Calculated properties

Formula & System & Method & Remark & Result \\
\hline
clean Cu(111) & inhibitor layer of trimethoxy(phenyl)silane (bound by SiPh(OMe)3 → SiC9H13O3* + ½ H2), 1.48 nm² cell & optB88-vdW//r²SCAN+rVV10 & r2SCAN+rVV10 missed its lab check on layers' densities and losses; this layer may not form & reaction energy per newly adsorbed molecule as the surface density rises from 0 to 0.7 molecules/nm² -0.14 eV; reaction energy per newly adsorbed molecule as the surface density rises from 0.7 to 1.3 molecules/nm² -0.22 eV \\
amorphous Al$_2$O$_3$ with 7.2 OH per 100 Å² of surface & inhibitor layer of chlorotrimethylsilane (bound by SiMe3Cl + H* → SiC3H9* + HCl), 1.11 nm² cell & r²SCAN+rVV10 & this method missed its lab check on layers' densities and losses; one patch of a glass that a learned potential made; the slab has a lower form & reaction energy per newly adsorbed molecule as the surface density rises from 0 to 0.9 molecules/nm² -0.38 eV; reaction energy per newly adsorbed molecule as the surface density rises from 0.9 to 1.8 molecules/nm² -0.40 eV; reaction energy per newly adsorbed molecule as the surface density rises from 1.8 to 2.7 molecules/nm² -0.29 eV; reaction energy per newly adsorbed molecule as the surface density rises from 2.7 to 3.6 molecules/nm² 0.43 eV \\
amorphous HfO2 with 6.7 OH per nm² & inhibitor layer of trimethoxy(phenyl)silane (bound by SiPh(OMe)3 + H* → SiC8H11O2* + CH4O), 1.19 nm² cell & rev-vdW-DF2//r²SCAN+rVV10 & r2SCAN+rVV10 missed its lab check on layers' densities and losses; one patch of a glass that a learned potential made; sensitive to the site & reaction energy per newly adsorbed molecule as the surface density rises from 0 to 0.8 molecules/nm² -1.01 eV; reaction energy per newly adsorbed molecule as the surface density rises from 0.8 to 1.7 molecules/nm² -0.84 eV; reaction energy per newly adsorbed molecule as the surface density rises from 1.7 to 2.5 molecules/nm² -0.36 eV; reaction energy per newly adsorbed molecule as the surface density rises from 2.5 to 3.3 molecules/nm² 0.91 eV \\
bare W(110) & ordered monolayer of the carboxylic acid C13H26O2 (R-COOH → RCOO* + ½ H2, R = dodecyl) & optB88-vdW on rev-vdW-DF2 geometries & not checked against measurements; a small difference, which magnifies errors & differential reaction energy per molecule from 4.04 to 4.72 molecules/nm² (negative = favorable) -4.0 eV \\